{"compound": "NbOClI monolayer adopting the NbOI2 structure, bridging Cl and I alternating, metals dimerized across Cl", "system": "in a form with the cell's two metals shifted opposite ways, on its own relaxed lattice", "method": "PBEsol", "remark": "not checked against measurements", "energy relative to the polar form [meV per 8-atom cell]": 1.21}